Calculated properties

Na2Mn4CdP4 in No. 25 by r2SCAN meta-GGA → mass per unit volume 3.75 g cm⁻³, decomposition energy ΔE_d (compound minus competing phases) 34 meV atom⁻¹, crystal binding energy relative to isolated atoms 3.25 eV per atom
RaBa2Sb2 in No. 62 by r2SCAN+rVV10 → magnetization M 0.00 μB per atom
C5H4O2S2 in No. 2 by r2SCAN+D4 → mass per unit volume 1.66 g cm⁻³, decomposition energy ΔE_d (compound minus competing phases) 250 meV atom⁻¹
ErCl3 in No. 176 by r2SCAN meta-GGA (remark: 4f moments left out) → magnetization M 0.00 μB per atom
CrTi2O6 in No. 12, transition: Curie by r2SCAN+U fit to orders, mean field → mean-field estimate of the Curie point from J_ij fitted to spin-configuration energies 177 K
Mn3Ni4Al in I4/mmm by DFT (PBEsol) → max. atomic moment 2.92 Bohr magnetons, saturation magnetization 0.52 T, abs((N_↑ − N_↓)/(N_↑ + N_↓)) at E_F 77 %, energy change from FM to the most stable non-FM ordering -198 meV per magnetic atom
GdCo2P2 in I4/mmm by r2SCAN meta-GGA → max. atomic moment 7.01 Bohr magnetons, saturation magnetization 1.44 T, abs((N_↑ − N_↓)/(N_↑ + N_↓)) at E_F 10 %, energy change from FM to the most stable non-FM ordering 3 meV per magnetic atom
KTcAgH9 in No. 38 by r2SCAN meta-GGA → mass per unit volume 3.44 g cm⁻³, decomposition energy ΔE_d (compound minus competing phases) 43 meV atom⁻¹, crystal binding energy relative to isolated atoms 2.69 eV per atom
CsSn in No. 137 by r2SCAN meta-GGA → mass per unit volume 4.52 g cm⁻³, decomposition energy ΔE_d (compound minus competing phases) 77 meV atom⁻¹, crystal binding energy relative to isolated atoms 2.31 eV per atom
CrBe2 in No. 227 by r2SCAN meta-GGA → mass per unit volume 4.07 g cm⁻³, crystal binding energy relative to isolated atoms 3.97 eV per atom [measured: CrBe2 (P63/mmc): density = 4.34 g/cm³ (X-ray density)]
Li2NiGa in No. 216 by r2SCAN meta-GGA → magnetization M 0.00 μB per atom
Lu4Y2Os9Al3 in R-3m by r2SCAN meta-GGA → mass per unit volume 14.00 g cm⁻³, crystal binding energy relative to isolated atoms 6.53 eV per atom, density of states at the Fermi level 0.83 per eV per atom